DFT results

According to mBEEF, orthorhombic La2IrPd(010) in Amm2 (5.9 Å thin film) (remark: doubtful: it includes the strain energy of another functional's geometry) has a surface energy of 1.08 J/m2. At the HLE16 level, a neutral Se vacancy (site 2 of 3) in a sheet of In4S2Se3Te (20-atom cell) (remark: doubtful) shows an electron affinity of 6.59 eV. At the M06-SX level, orthorhombic In8Al2AsPSb8 in C222 shows a calculated band gap of 0.67 eV. According to HISS, tetragonal Sc3Si2 in P4/mbm has a density of states within about 0.4 eV of the Fermi level of 0.564 states/eV per atom. According to sX-LDA, a 2D sheet of trigonal Hf3S2SeTe3 in P31m (number of layers: 2) (remark: doubtful: the gap is so narrow that the bands may be crossed or inverted) has a calculated smallest direct gap of 0.796 eV. According to HSE06, tetragonal NiSO in P4/nmm has a calculated band gap of 0.00 eV. According to MACE-MPA-0 (machine-learned potential), Rb2Na2Cu2SbP in Pm (remark: doubtful: the cell and its end members may not have kept one structure) has an energy of mixing from RbNaCuP and RbNaCuSb in the P21/m structure of 13.21 meV/atom. According to r2SCAN+rVV10, the (11-20) surface of In4PAsSb2 in P3m1 (8.8 Å film) has an ionization energy of 5.14 eV. At the BEEF-vdW level, orthorhombic Nb4SiC2 in Cmcm shows a density of states within about 0.4 eV of the Fermi level of 0.421 states/eV per atom. At the PBEsol level, B1 calcium telluride shows a longitudinal speed of sound in a polycrystal of 4.088 km/s, a transverse speed of sound in a polycrystal of 2.386 km/s and an elastic Debye temperature of 250.2 K. According to r2SCAN, a zirconium-on-hafnium substitution (Zr(Hf)) in tetragonal ScHf2Pt9 in P4/mmm (1 in every 8 substituted) has a lattice constant a of 3.999 Å, a lattice constant c of 11.99 Å, a mean distance from the doped site to its 12 nearest neighbours of 2.831 Å and a change in volume per atom of 0.104 %. According to PBEsol+DMFT, a magnesium-on-calcium substitution (Mg(Ca)) in cubic BaSrCaFeO6 in F-43m (1 in every 4 substituted) has a largest lasting moment of a d shell in the paramagnet of 2.683 μB and a largest instantaneous moment of a d shell of 2.989 μB.